Compound & Symmetry & Case & measured & Method & Remark & Result \\
\hline
monoclinic LaCuS$_2$ & P2$_1$/c, No. 14 & - & - & r2SCAN50 & - & theoretical largest gap near E$_F$ 4.961 eV; theoretical energy gap between occupied and unoccupied states 4.961 eV \\
tetragonal Y$_8$Ti & I4/mmm, No. 139 & - & - & r2SCAN+D3(BJ)-ATM+SOC & - & density of states within about 0.2 eV of the Fermi energy 1.521 states/eV per atom \\
orthorhombic Mn$_2$B & Fddd, No. 70 & - & density = 7.19 g/cm³ (orthorhombic, FeCrB type, single crystal, X-ray diffraction) & r2SCAN & - & a 4.100 angstrom; length of lattice vector b 7.077 angstrom; cell length c 14.16 angstrom; D$_{calc}$ 7.802 g/cc; avg. NN distance r$_{NN}$ 2.105 angstrom; minimum interatomic distance 2.045 angstrom \\
tetragonal MnFe$_2$Pt$_2$Ni (110) surface & P4/mmm, No. 123 & t$_{film}$ = 7.6 Å & - & PBEsol & not the ground state & avg. NN distance r$_{NN}$ 2.505 angstrom; separation of the film's two opposite outermost atomic planes 6.399 angstrom; minimum interatomic distance 2.368 angstrom \\
Al4SnSiSe2 & I-4 & - & - & PBEsol & doubtful & electron effective mass m* 0.34 m0 \\
tetragonal BaInAlTe$_4$ & P4/nbm, No. 125 & - & - & PBEsol & - & formation energy from the elements -0.8 eV atom⁻¹ \\
monoclinic InGaBP$_3$ (010) surface & Cm, No. 8 & t$_{film}$ = 3.7 Å & - & HSE06 & - & theoretical band gap 2.4 eV \\
tetragonal AuCuIn & I4mm, No. 107 & - & - & MS-B86bl & - & theoretical band gap 0.0 eV \\